According to r²SCAN+rVV10, a surface O atom (bonded to 3 Hf, and to Hf of the adsorbate; 1.5 Å below the adsorbate-free surface's top heavy atom) beside reacted Hf(NMe2)4 (split into C6H19HfN3 (with H from the slab, on Hf and O) and C2H7N (with H from the slab, with no bond to the surface)) on hydroxylated (-111) surface of monoclinic HfO<sub>2</sub> (2.3 terminal OH/nm², 2.3 bridging OH/nm², 2.3 H<sub>2</sub>O/nm²) (coverage 0.76 per nm²) (remark: other products may be lower) has a shortest O–Hf bond of 2.20 Å, a d<sub>max</sub>(O–Hf) of 2.36 Å and a length of the O-Hf bond to the adsorbed species of 2.18 Å.